Simulation summary

Fe2Pt3Ni (P4/mmm) by PBEsol+DMFT -> calculated band gap 0.0 eV
In4SbAs2P (Pm), 2/2 SL by WC (remark: doubtful: it includes the strain energy of another functional's geometry) -> formation energy -0.1 eV/atom
Li4CaPbP2H2 (C2/m), 2/2 SL by HSE06 hybrid DFT (remark: doubtful: it includes the strain energy of another functional's geometry) -> formation energy -0.5 eV/atom
MnCoFe2Al8 (P4/mmm), 2/2 SL by DFT-LDA -> magnetic moment 0.1 μB/atom
delta-Pd2Al3 by r2SCAN meta-GGA -> lattice constant a 4.210 Å, lattice constant c 5.175 Å, density 6.140 g/cm³, mean distance to the nearest neighbour 2.534 Å, mean distance from Al to its 6 nearest neighbours 2.626 Å [expt.: a = 4.22, c = 5.15 Å (Ni2Al3 type (D5_13), hexagonal, X-ray diffraction), density 6.132 g/cm³ (X-ray)]
Ba2Mg2BiSbH2 (P4mm), 1/1 SL by DFT (PBEsol) -> volume 25 Å³/atom
Mn2Mo2Fe (P4/m), 1/1 SL by SevenNet-l3i5 (machine-learned potential) -> formation energy 0.0 eV/atom
hexagonal Ni3Sn by LAK (remark: doubtful: it includes the strain energy of another functional's geometry) -> formation energy 0.0 eV/atom [expt.: formation enthalpy -97.3 kJ/mol (298 K)]
tin ditelluride (P-3m1) by optPBE-vdW -> calculated band gap 0.0 eV
CsBiS2 (R3m) by AM05 -> calculated band gap 1.2 eV [expt.: CsBiS2 (β, CsSbS2 type, P21/c): band gap 1.43 eV]
Cd4CoCu3 (P4/mmm) by r2SCAN meta-GGA (remark: doubtful) -> bulk modulus 100 GPa
LaAgIn3 (I4mm) by HSE06 hybrid DFT -> volume 26 Å³/atom
LaYZn2As2O2 (P4mm), 1 + 1 superlattice by LDA+U -> shear modulus (Hill average) 40.76 GPa, Young's modulus (Hill average) 105.4 GPa, Poisson's ratio (Hill average) 0.293, longitudinal speed of sound in a polycrystal 4.604 km/s, transverse speed of sound in a polycrystal 2.490 km/s, elastic Debye temperature 321.4 K
tetragonal germanium monoarsenide by DFT (PBEsol) -> volume 20 Å³/atom
ZrTiSeTe3 (Pm) by rev-vdW-DF2 -> volume 27 Å³/atom
Cs2BaSrSb2 (Pccm), 1/1 SL by HSE06 hybrid DFT -> calculated band gap 1.6 eV
TaW3 (Immm) by v2-sregTM -> density of states within about 0.4 eV of the Fermi level 0.405 states/eV per atom
CdAt2 (I-42d) by PET-MAD-S 1.6 (machine-learned potential) (remark: doubtful: it relaxed to a cell whose proportions differ from the given one's by over 8%) -> formation energy -0.7 eV/atom
HfZr3Ti3In (P-6m2), 1 + 1 superlattice by SCAN -> calculated band gap 0.0 eV
FrKAgAuTe2 (P3m1), 1/1 SL by HSE06 hybrid DFT (remark: doubtful: the gap is so narrow that the bands may be inverted) -> hole mass (harmonic mean over directions) 0.048 m_e
MoPt2Co (Cmcm) by DFT (PBEsol) -> density of states within about 0.4 eV of the Fermi level 1.038 states/eV per atom, spin polarisation near the Fermi level -16.63 %, largest spin moment on one atom 0.712 μB
RhAl2Cu2 (P4/n), 2/2 SL by BEEF-vdW -> density of states within about 0.4 eV of the Fermi level 0.389 states/eV per atom
MgMnMo2O8 (P2), 1/1 SL by r2SCAN meta-GGA (remark: doubtful) -> hole mass (harmonic mean over directions) 1.370 m_e
CaNi2GeSi (P4/nmm) by r2SCAN meta-GGA -> formation energy -0.6 eV/atom